the MnAu2Zn(110) surface in #225 (d_slab = 8.9 Å) was studied in r2SCAN+rVV10, where its surface energy per unit area equals 1.32 J/m^2. Within MACE-MPA-0 (machine-learned potential), the FeZn2(110) surface in #139 (d_slab = 7.3 Å) is found to have a surface energy per unit area of 1.21 J/m^2. the Fe5Si(11-20) surface in #164 (d_slab = 7.9 Å) was studied in PET-OMat-S (machine-learned potential), where its surface energy per unit area equals 2.34 J/m^2. the TiNi5Cu2(100) surface in #139 (d_slab = 7.2 Å) was studied in r2SCAN, where its surface energy per unit area equals 2.36 J/m^2. the Al2NP(11-20) surface in #160 (d_slab = 5.2 Å) was studied in PBEsol, where its surface energy per unit area equals 0.88 J/m^2. Within rev-vdW-DF2, the MgZn2S2Se(100) surface in #44 (d_slab = 3.9 Å) (remark: doubtful: it includes the strain energy of another functional's geometry) is found to have a surface energy per unit area of 0.48 J/m^2. the LaIrAl2(11-20) surface in #160 (d_slab = 6.5 Å) was studied in r2SCAN, where its surface energy per unit area equals 1.33 J/m^2. Within LDA+U, the CuAlF6(11-20) surface in #148 (d_slab = 4.8 Å) (remark: doubtful: it includes the strain energy of another functional's geometry) is found to have a surface energy per unit area of 1.04 J/m^2. Within r2SCAN+rVV10, the Sr3Cu2Ge3(010) surface in #63 (d_slab = 11.4 Å) (remark: doubtful: it includes the strain energy of another functional's geometry) is found to have a surface energy per unit area of 0.90 J/m^2. the TiNb2Mo3(010) surface in #38 (d_slab = 9.1 Å) was studied in HISS+SOC (remark: doubtful: it includes the strain energy of another functional's geometry), where its surface energy per unit area equals 2.77 J/m^2. The (100) surface of Sr2SnSb2 in P4/mbm (12.3 Å film) was studied in LDA (remark: doubtful: it includes the strain energy of another functional's geometry), where its surface energy per unit area equals 0.55 J/m^2. the Pd5In2Ge(100) surface in #55 (d_slab = 8.4 Å) was studied in PBEsol, where its surface energy per unit area equals 1.17 J/m^2. Within PBEsol+D3(BJ), the Cs2BaCd2Te4(010) surface in #12 (d_slab = 4.7 Å) (remark: doubtful: it includes the strain energy of another functional's geometry) is found to have a surface energy per unit area of 0.48 J/m^2. the MgPdGa(100) surface in #107 (d_slab = 6.5 Å) was studied in rMS-RPBEl (remark: doubtful: it includes the strain energy of another functional's geometry), where its surface energy per unit area equals 1.27 J/m^2. The (100) surface of ScCuSSe in C2/m (6.2 Å film) was studied in HSE06, where its surface energy per unit area equals 0.30 J/m^2. Within PET-MAD-S 1.6 (machine-learned potential), the BaIn(001) surface in #63 (d_slab = 8.2 Å) is found to have a surface energy per unit area of 0.51 J/m^2.